Computed values

Within PBEsol on HSE06 geometries, a mercury atom occupying a silicon lattice site (Hg_Si) in beta-trisilicon tetranitride (net charge 0, S = 1 spin state, roughly Cs-symmetric) is found to have a net spin magnetization summed over all Hg sites of 0.13 electrons, a net spin magnetization summed over all N sites of 1.82 electrons and a net spin magnetization summed over all Si sites of 0.04 electrons.